Calculated properties

titanium monosulphide in P-6m2, vanadium-for-titanium substitution, 1 in 18 by DFT-r2SCAN => lattice parameter along the a axis 3.262 Å, length of lattice vector c 3.199 Å, average distance from the dopant site to its 6 nearest neighbors 2.449 Å, relative variation of the volume per atom -0.610 %
SiSb4Te7 in P-3m1, indium-for-silicon substitution, 1 in 4 by r2SCAN+rVV10 => lattice parameter along the a axis 4.261 Å, length of lattice vector c 24.05 Å, average distance from the dopant site to its 6 nearest neighbors 3.037 Å, relative variation of the volume per atom 0.325 %
gamma2-Mn5Al8, vanadium-for-aluminum substitution (next to 9 Al and 3 Mn), 1 in 16 by DFT-r2SCAN (remark: doubtful) => lattice parameter along the a axis 12.93 Å, length of lattice vector c 7.757 Å, average distance from the dopant site to its 12 nearest neighbors 2.640 Å, relative variation of the volume per atom 0.476 %
Mo2GaC MAX phase in P63/mmc, nickel-for-molybdenum substitution, 1 in 16 by DFT-r2SCAN => lattice parameter along the a axis 3.049 Å, length of lattice vector c 13.04 Å, average distance from the dopant site to its 3 nearest neighbors 2.023 Å, relative variation of the volume per atom -1.099 %
La2Ir4InAs3 in P-4m2 by DFT-r2SCAN => lattice parameter along the a axis 4.190 Å, length of lattice vector c 10.99 Å